DD-PBE0 on HSE06 geometries run on alpha-aluminium oxide, Ir(Al) defect, charge -2, spin 1, about C3 symmetry, nucleus: Al with 6 O at 1.78 to 2.00 Å, 3.63 Å from the atom with the most spin, mean of 3 alike (remark: this charge is never the stable one) finished: quadrupole coupling constant C_Q(²⁷Al) = -6.87 MHz, ∫(ρ↑ − ρ↓) dV over the atom's Voronoi cell = 0.002 electrons
PBEsol on HSE06 geometries run on aluminum nitride (AlN), V(Al)-Si(Al) associate, charge +1, spin 3/2, about C1 symmetry, nucleus: Al with 4 N at 1.87 to 1.89 Å, 4.64 Å from the atom with the most spin (remark: the ground state is unsure) finished: quadrupole coupling constant C_Q(²⁷Al) = 3.50 MHz, ∫(ρ↑ − ρ↓) dV over the atom's Voronoi cell = 0.002 electrons